DFT results

* CaSO2 in Aea2: DFT (LDA) me* 2.90 m0
* La5AgS8 (lanthanum silver sulfide) in F-43m: DFT (LDA) volume per atom 28.6 Å³/atom
* intermetallic MgScPdIn in F-43m: DFT-HSE06 volume per atom 19.3 Å³/atom
* KH2N in P2_1/m: r2SCAN+D4 total (electronic + ionic) dielectric constant 11.1